According to transition-state theory on r2SCAN+rVV10, bis(acetylacetonato)dicarbonylruthenium adsorbed on a full inhibitor layer of acetic acid (bound by AcOH + OH* → C2H3O2* + H2O; 0.7 per nm²) on amorphous SiO$_{2}$ with a methylated surface, used as a model of SiOCH, having 2.8 Si-CH$_{3}$ and 1.4 OH per square nanometer (1.45 nm² cell, gas at 10 Pa) (remark: not checked against measurements; crowded by its periodic images; one patch of a glass that a learned potential made; the slab may have a lower form; with estimated vibrations) has a log10 of the equilibrium fractional coverage by the intact molecule, ignoring reactions (250 °C) of -6.5.
According to transition-state theory on r2SCAN+rVV10, HfCl4 adsorbed on a full inhibitor layer of CF3C2H4SH (bound by CF3C2H4SH → C3H4SF3* + ½ H2; 6.1 per nm²) on clean Cu(111) surface (1.48 nm² cell, gas at 10 Pa) (remark: not checked against measurements; with estimated vibrations) has a log10 of the equilibrium fractional coverage by the intact molecule, ignoring reactions (250 °C) of -10.1.
At the transition-state theory on r2SCAN+rVV10 level, H2 adsorbed on a-HfO$_{2}$ (6.7 OH/nm²) after dissociative adsorption of WCl$_{5}$ into WCl$_{4}$* and Cl* (1.19 nm² cell, gas at 10 Pa) (remark: not checked against measurements; one patch of a glass that a learned potential made) shows a log10 of the equilibrium fractional coverage by the intact molecule, ignoring reactions (250 °C) of -8.2.
At the transition-state theory on rev-vdW-DF2//r2SCAN+rVV10 level, MoO2Cl2 adsorbed on a full inhibitor layer of aniline (bound by aniline → C6H6N* + ½ H2; 2.7 per nm²), less one molecule per cell, on clean W(110) surface (1.48 nm² cell, gas at 10 Pa) (remark: not checked against measurements; with estimated vibrations) shows a log10 of the equilibrium fractional coverage by the intact molecule, ignoring reactions (400 °C) of 0.0.
At the transition-state theory on optB88-vdW//r2SCAN+rVV10 level, bis(ethylcyclopentadienyl)ruthenium adsorbed on a full inhibitor layer of hexanethiol (bound by HexSH → C6H13S* + ½ H2; 5.7 per nm²), less one molecule per cell, on bare Ru(0001) (1.57 nm² cell, gas at 10 Pa) (remark: not checked against measurements; with estimated vibrations) shows a log10 of the equilibrium fractional coverage by the intact molecule, ignoring reactions (250 °C) of -7.0.
At the transition-state theory on r2SCAN+rVV10 level, HfCl4 adsorbed on a full inhibitor layer of pinacolborane (bound by HBpin + H* → BC6H12O2* + H2; 1.7 per nm²), less one molecule per cell, on amorphous Si3N4 with 4.3 NH2 and 4.3 NH per nm² (1.16 nm² cell, gas at 10 Pa) (remark: not checked against measurements; one patch of a glass that a learned potential made; the slab has a lower form; with estimated vibrations) shows a log10 of the equilibrium fractional coverage by the intact molecule, ignoring reactions (250 °C) of 0.0.
At the transition-state theory on r2SCAN+rVV10 level, MoF6 adsorbed on bare Ir(111) (1.02 nm² cell, gas at 10 Pa) (remark: the adsorbed molecule has a nearly broken bond) shows a log10 of the equilibrium fractional coverage by the intact molecule, ignoring reactions (250 °C) of -4.1.
At the transition-state theory on r2SCAN+rVV10 level, HfCl4 adsorbed on a full inhibitor layer of pyridine (bound by pyridine → C5H4N* + ½ H2; 4.2 per nm²) on clean Pt(111) surface (1.67 nm² cell, gas at 10 Pa) (remark: not checked against measurements; with estimated vibrations) shows a log10 of the equilibrium fractional coverage by the intact molecule, ignoring reactions (250 °C) of -7.9.
According to transition-state theory on rev-vdW-DF2//r2SCAN+rVV10, Mo(CO)6 adsorbed on a full inhibitor layer of 3-hexyne (bound by hexyne → C6H9* + ½ H2; 2.8 per nm²), less one molecule per cell, on TiN (100), bare (1.78 nm² cell, gas at 10 Pa) (remark: not checked against measurements; with estimated vibrations) has a log10 of the equilibrium fractional coverage by the intact molecule, ignoring reactions (250 °C) of -10.3.
At the transition-state theory on optB88-vdW//r2SCAN+rVV10 level, isopropoxodimethylaluminium adsorbed on disordered RuO2 layer on Ru(0001), with 3.8 OH per nm² (a model of ruthenium's native oxide) (1.57 nm² cell, gas at 10 Pa) (remark: not checked against measurements; a lower, reacted state exists; its electronic state is in doubt; one patch of a glass that a learned potential made; the adsorbed molecule has a nearly broken bond; the reference surface relaxed to a lower form) shows a log10 of the equilibrium fractional coverage by the intact molecule, ignoring reactions (250 °C) of 0.0.
According to transition-state theory on rev-vdW-DF2//r2SCAN+rVV10, HfCl4 adsorbed on a full inhibitor layer of (dimethylamino)trimethylsilane (bound by SiMe3(NMe2) → SiC3H9* + C2H6N*; 1.1 per nm²), less one molecule per cell, on Mo(110), with half a layer of O in threefold hollows (2×1) (1.82 nm² cell, gas at 10 Pa) (remark: not checked against measurements; with estimated vibrations) has a log10 of the equilibrium fractional coverage by the intact molecule, ignoring reactions (250 °C) of 0.0.